First-principles data

Task: estimate the r2SCAN result for Cl at a vacancy of Nb near Nb on Al's site in triniobium aluminide in Pm-3n, cubic (remark: not checked against measurements; the lattice has imaginary phonons in one or more functionals; may not be converged with the cell's size; may depend on the cell's size).
Answer: formation energy relative to the Cl_Al substitution -0.68 eV

Task: estimate the RPBE result for Cl at a vacancy of Os near Os on Al's site in OsAl in Pm-3m (remark: not checked against measurements).
Answer: formation energy relative to the Cl_Al substitution -0.55 eV